Simulation summary

rhombohedral ordered SnS1.5Te0.5 (R-3m), neutral vacant tellurium site, 24 atoms per supercell, pure elements as reference
functional: SevenNet-l3i5 (machine-learned potential)
defect formation enthalpy ΔH_f: 0.35 eV

cubic TiC, (001) surface, slab thickness = 8.6 Å
functional: BLYP
density of electronic states g(E) within roughly 0.2 eV on either side of the Fermi level: 0.161 states/eV per atom

half-Heusler LiInSn
functional: PBE
density of electronic states g(E) within roughly 0.4 eV on either side of the Fermi level: 0.125 states/eV per atom

ScCl3 (R-3), sheet, 1 layer
functional: PBE+D3(BJ)
average distance from each atom to its closest neighbor: 2.495 Å
vertical height h between the lowest and highest atoms: 2.852 Å
lattice parameter a: 6.360 Å